DFT results

ZrTi3O8 in P-4m2, -0.75% uniaxial strain along [110] by DFT (PBEsol) => mean ε_trans 0.317 %
CaPd2As2 in I4/mmm, -4.5% biaxial strain in the (001) plane by rSCAN => DOS within ~0.2 eV of EF 0.455 states/eV per atom, average in-plane normal stress (+ tensile, − compressive) -5.587 GPa